Calculations on ordered ScTe0.5Se0.5 (space group P4/mmm, #123) with PBEsol yield an elastic Debye temperature of 295.6 K.
With PET-OMat-S (machine-learned potential), we obtain for CrNi6W (space group Pmm2, #25) an elastic Debye temperature of 442.0 K.
Calculations on AlBaCa2 (space group Cmcm, #63) with r2SCAN yield an elastic Debye temperature of 200.9 K.
Calculations on Ca2O2Se2Zr (space group I4/mmm, #139) with PBEsol yield an elastic Debye temperature of 430.1 K.